Calculated properties

compound & method & length of the La-F bond to the dissociating ligand before dissociation [Å] & total Wiberg-Mayer bond index to the leaving ligand & k_rel (relaxed force constant) of the bond undergoing dissociation [N/m] & Bader charge of the leaving ligand in the reactant [e] & unrelaxed electronic dissociation energy [kJ/mol] \\
\hline
the gas-phase reaction LaF2 → LaF + F & PBE0-D3(BJ) & 2.058 & 0.97 & 284 & -0.75 & 645 \\